First-principles data

r2SCAN+rVV10 gives Mo$_{Sb}$ in stibnite Sb$_{2}$S$_{3}$ (space group Pnma) (Wyckoff position 4c, coordinated by 5 S at an average distance of 2.70 Å) a Bader charge of the Mo atom in charge state +3 of 1.69 e, a Bader charge of the Mo atom in charge state +2 of 1.63 e, a Bader charge of the Mo atom in charge state +1 of 1.55 e, a Bader charge of the Mo atom in charge state 0 of 1.42 e and a Bader charge of the Mo atom in charge state -2 of 1.40 e.

r²SCAN predicts that Mo$_{i}$ in orthorhombic Si$_{2}$CN$_{4}$ (space group Aea2) has a Bader charge of the Mo atom in charge state +3 of 1.74 e, a Bader charge of the Mo atom in charge state +2 of 1.68 e, a Bader charge of the Mo atom in charge state +1 of 1.67 e, a Bader charge of the Mo atom in charge state 0 of 1.69 e, a Bader charge of the Mo atom in charge state -1 of 1.52 e and a Bader charge of the Mo atom in charge state -2 of 1.45 e.

r²SCAN gives Mo$_{Zn}$ in sphalerite (ZnS) (remark: this charge state isn't settled) a Bader charge of the Mo atom in charge state +1 of 1.37 e and a Bader charge of the Mo atom in charge state 0 of 1.12 e.

r²SCAN gives Mo$_{i}$ in zircon (ZrSiO$_{4}$) a Bader charge of the Mo atom in charge state -2 of 0.22 e.